Calculated properties

We ran DFT-r2SCAN on γ-BaAlF₅ and found that its G-modulus is 24.8 GPa, its tensile modulus is 65.5 GPa, its Poisson's ratio σ is 0.32, its crystal density is 4.59 g cm⁻³, its modulus of hydrostatic compression is 57.2 GPa and its elastic anisotropy (universal index) is 0.55. In the lab, BaAlF5 (α, orthorhombic, P212121) shows a density of 4.53 g/cm³ (powder).
We ran DFT-HSE06 on Y2CrN3 [Immm] and found that its theoretical E_g is 0.00 eV.
When MgFeRh2 [P4/mmm] is calculated with DFT-r2SCAN, the real part of the dielectric function at 633 nm is 1.1 and the absorptive part ε_2 of the complex permittivity for 633 nm light is 33.
When defect chalcopyrite ZnGa2Te4 [I-4] is calculated with r²SCAN+rVV10, the ab-plane effective electron mass is 0.45 m₀ and the electron effective mass along c is 0.33 m₀.